When Ge on Ga's site with added H near the interface of amorphous HfO2 on amorphous InGaZnO4 (2.9 Å into the amorphous InGaZnO4 from interface 1) is calculated with HSE06 hybrid DFT (remark: one site in one model; this method missed its lab check), the isotropic In-115 hyperfine coupling constant of the atom with the largest spin density, charge state +1 is 4752.3 MHz.